PBEsol run on 6-atom rhenium nucleus on the surface of monolayer WS2, lowest-energy structure found, unreacted with the surface (remark: the same calculation in r2SCAN+rVV10 missed its lab check) finished: formation energy per atom relative to the bulk metal = 3.24 eV, cohesive energy per atom of the adsorbed cluster, including its bonding to the surface, vs. free atoms (positive = bound) = 5.55 eV
PBEsol run on Zn_3 cluster on a 1T-SnS2 monolayer, lowest-energy structure found, unreacted with the surface (remark: the same calculation in r2SCAN+rVV10 missed its lab check; the flat form isn't level) finished: formation energy per atom relative to the bulk metal = 0.69 eV, cohesive energy per atom of the adsorbed cluster, including its bonding to the surface, vs. free atoms (positive = bound) = 0.90 eV
PBEsol run on a 3-atom Ta cluster on hydroxylated monoclinic HfO2(-111), with 2.3 terminal OH and 2.3 bridging OH per nm², lowest form found, including any reaction with the surface (remark: the same calculation in r2SCAN+rVV10 missed its lab check; it reacts with the surface, and a lower structure may well be missing) finished: formation energy per atom relative to the bulk metal = 2.16 eV, cohesive energy per atom of the adsorbed cluster, including its bonding to the surface, vs. free atoms (positive = bound) = 6.77 eV
PBEsol run on 3-atom Re cluster on clean TiSi2(001) in the C54 structure, lowest-energy structure found, unreacted with the surface (remark: the same calculation in r2SCAN+rVV10 missed its lab check; rests on an intact structure that is metastable against reacting with the surface; the flat form may be barely stable, or a saddle; the thin slab distorts; the surface is metastable, as it has a lower form) finished: formation energy per atom relative to the bulk metal = 1.85 eV, cohesive energy per atom of the adsorbed cluster, including its bonding to the surface, vs. free atoms (positive = bound) = 6.94 eV
r2SCAN+rVV10 run on Nb_3 cluster on the clean Ti-terminated TiN(111) surface, lowest-energy structure found, unreacted with the surface (remark: this method missed its lab check; the slab's magnetism may be an artefact) finished: formation energy per atom relative to the bulk metal = 0.92 eV, cohesive energy per atom of the adsorbed cluster, including its bonding to the surface, vs. free atoms (positive = bound) = 5.84 eV
PBEsol run on cluster of 5 Mo atoms on the bare monoclinic WO3(001) surface, lowest-energy structure found, unreacted with the surface (remark: the same calculation in r2SCAN+rVV10 missed its lab check) finished: formation energy per atom relative to the bulk metal = 1.67 eV, cohesive energy per atom of the adsorbed cluster, including its bonding to the surface, vs. free atoms (positive = bound) = 5.45 eV
PBEsol run on a 2-atom Re cluster on bare rutile TiO2(110), lowest form found, unreacted with the surface (remark: the same calculation in r2SCAN+rVV10 missed its lab check; depends on the slab's thickness) finished: formation energy per atom relative to the bulk metal = 3.63 eV, cohesive energy per atom of the adsorbed cluster, including its bonding to the surface, vs. free atoms (positive = bound) = 5.16 eV
PBEsol run on Al_5 cluster on α-cristobalite SiO2(101) (2.4 OSiMe3/nm², 2.4 OH/nm²), lowest-energy structure found, unreacted with the surface (remark: the same calculation in r2SCAN+rVV10 missed its lab check; may include a change of the surface itself; an atom lies within the surface; rests on an intact structure that is metastable against reacting with the surface) finished: formation energy per atom relative to the bulk metal = 1.76 eV, cohesive energy per atom of the adsorbed cluster, including its bonding to the surface, vs. free atoms (positive = bound) = 2.05 eV, E_frag (3 + 2 atoms, fragments adsorbed) = 3.10 eV